{"compound": "wurtzite GaN", "space_group": "P63mc", "system": "Pd on Ga's site", "method": "HSE06", "remark": "less sure for a partly filled d or f shell; the host's gap may be too narrow", "trap level E_t − E_v (0/+1) [eV]": 0.52, "trap depth E_c − E_t (0/+1) [eV]": 2.69, "trap level E_t − E_v (-1/0) [eV]": 2.06, "trap depth E_c − E_t (-1/0) [eV]": 1.15}
{"compound": "cubic BN", "system": "V_B–H_i center, in its lowest form at each charge", "method": "r2SCAN", "remark": "not checked against measurements", "trap level E_t − E_v (-2/-1) [eV]": 2.08, "shift per unit pressure of the (-1/-2) defect level measured from the valence band edge, E_T − E_V [meV/GPa]": 4, "pressure coefficient of the energy separation from the (-1/-2) level up to the CBM [meV/GPa]": -1}
{"compound": "Sn_W-V_S defect pair in a free-standing 2H-WS2 monolayer", "method": "r²SCAN+rVV10+SOC", "remark": "such values missed their lab check", "trap level E_t − E_v (-2/-1) [eV]": 1.88, "trap depth E_c − E_t (-2/-1) [eV]": -0.17, "defect level ε(-1/-2) with respect to the vacuum level [eV]": -3.84}
{"compound": "AlSb", "space_group": "F-43m", "system": "Mo on Al's site", "method": "DD-RSH-CAM", "remark": "spin-orbit coupling matters here, and is left out; less sure for a partly filled d or f shell", "trap level E_t − E_v (0/+1) [eV]": 0.58, "trap depth E_c − E_t (0/+1) [eV]": 1.21, "trap level E_t − E_v (-1/0) [eV]": 1.08, "trap depth E_c − E_t (-1/0) [eV]": 0.71}
{"compound": "vacancy of S in free-standing monolayer WSSe (Janus 2H)", "method": "r²SCAN+rVV10", "remark": "such values missed their lab check", "trap level E_t − E_v (-1/0) [eV]": 1.75, "trap depth E_c − E_t (-1/0) [eV]": 0.10, "defect level ε(0/-1) with respect to the vacuum level [eV]": -3.91}
{"compound": "ZnInGaO4", "space_group": "R3m, #160", "system": "Mn_Zn defect", "method": "r²SCAN with HSE06 band edges", "remark": "less sure for a partly filled d or f shell; the host's gap may be too narrow; this method missed its lab check", "trap level E_t − E_v (+1/+2) [eV]": 1.23, "trap depth E_c − E_t (+1/+2) [eV]": 1.80, "trap level E_t − E_v (0/+1) [eV]": 2.53, "trap depth E_c − E_t (0/+1) [eV]": 0.50}
{"compound": "H-for-S substitution in a freestanding 1T-phase PtS2 monolayer", "method": "dielectric-dependent range-separated hybrid r²SCAN", "remark": "such values missed their lab check", "trap level E_t − E_v (0/+1) [eV]": 1.20, "trap depth E_c − E_t (0/+1) [eV]": 1.96, "defect level ε(+1/0) with respect to the vacuum level [eV]": -6.07, "trap level E_t − E_v (-1/0) [eV]": 2.03, "trap depth E_c − E_t (-1/0) [eV]": 1.13, "defect level ε(0/-1) with respect to the vacuum level [eV]": -5.24}
{"compound": "Se_Mo in free-standing monolayer Janus 2H-MoSSe", "method": "rev-vdW-DF2", "remark": "such values missed their lab check", "trap level E_t − E_v (0/+1) [eV]": 0.01, "trap depth E_c − E_t (0/+1) [eV]": 1.60, "defect level ε(+1/0) with respect to the vacuum level [eV]": -5.85, "trap level E_t − E_v (-1/0) [eV]": 1.19, "trap depth E_c − E_t (-1/0) [eV]": 0.42, "defect level ε(0/-1) with respect to the vacuum level [eV]": -4.67}
{"compound": "rhombohedral BaTiO3", "space_group": "R3m", "system": "B on O's site", "method": "HSE06", "remark": "not converged with the cell's size; a charge may not be stable; the carriers may be the host's own; the host's gap is unsure", "trap level E_t − E_v (-3/-2) [eV]": 3.87, "trap depth E_c − E_t (-3/-2) [eV]": 0.42}
{"compound": "MgO", "space_group": "Fm-3m, #225", "system": "F_O–V_Mg center, in its lowest form at each charge", "method": "DD-r²SCAN", "remark": "not checked against measurements", "trap level E_t − E_v (-1/0) [eV]": 1.87, "shift per unit pressure of the (0/-1) defect level measured from the valence band edge, E_T − E_V [meV/GPa]": 3, "pressure coefficient of the energy separation from the (0/-1) level up to the CBM [meV/GPa]": 62}
{"compound": "zinc blende BAs", "system": "Mg_i defect", "method": "HSE06", "remark": "a lower state may be missing; a less sure level; may be too deep; this method missed its lab check", "trap level E_t − E_v (+1/+2) [eV]": 1.49, "trap depth E_c − E_t (+1/+2) [eV]": 0.33, "trap level E_t − E_v (0/+1) [eV]": 1.81, "trap depth E_c − E_t (0/+1) [eV]": 0.01}
{"compound": "paratellurite (TeO2)", "system": "N_O defect", "method": "DD-RSH-CAM", "remark": "an unsure finite-size correction; the host's gap may be too wide; this method missed its lab check", "trap level E_t − E_v (+2/+5) [eV]": 1.66, "trap depth E_c − E_t (+2/+5) [eV]": 3.27}
{"compound": "Si2ON2", "space_group": "Cmc2_1, #36", "system": "P_Si defect", "method": "DD-RSH-CAM", "remark": "the host's gap may be too wide; this method missed its lab check", "trap level E_t − E_v (-1/+1) [eV]": 5.79, "trap depth E_c − E_t (-1/+1) [eV]": 2.32}
{"compound": "interstitial O in amorphous In-Zn-O with an In/Zn atomic ratio of 1/5", "system": "at a site where it rests at charge 0 as a peroxide ion, with O bonded to In at 2.19 Å, Zn at 2.32 Å, and O bonded to Zn at 1.99 Å, Zn at 2.02 Å, In at 2.34 Å", "method": "r2SCAN", "remark": "a learned potential made the glass; not checked against measurements, and a related check on crystals missed; one site in one model; includes a lasting rearrangement of the glass", "trap level E_t − E_v (-2/0) [eV]": 0.10}
{"compound": "rhombohedral YOF", "system": "Si_O defect", "method": "r²SCAN with HSE06 band edges", "remark": "the host's gap may be too narrow", "trap level E_t − E_v (+1/+2) [eV]": 4.25, "trap depth E_c − E_t (+1/+2) [eV]": 2.39}
{"compound": "cubic Y2O3", "system": "P_O defect", "method": "HSE06", "remark": "the host's gap may be too narrow; not checked against measurements", "trap level E_t − E_v (-1/+1) [eV]": 3.47, "trap depth E_c − E_t (-1/+1) [eV]": 2.19}